Calculated properties

When YCu4Ga in Cmmm is calculated with DFT-HSE06, the electronic density of states near the Fermi level (within about 0.4 eV) is 0.366 states/eV per atom.

We ran DFT-HSE06 on a sheet of Hf2PtSe3Te3 and found that its CBM depth below vacuum is 4.36 eV.

When Mg2PdAu6 in C2/m is calculated with r2SCAN+SOC, the computed bandgap energy is 0.00 eV.

We ran SevenNet-0 (machine-learned potential) on Sr2LaAg6 in P6/mmm (remark: without LO-TO splitting) and found that its highest Γ-point phonon frequency is 146 1/cm.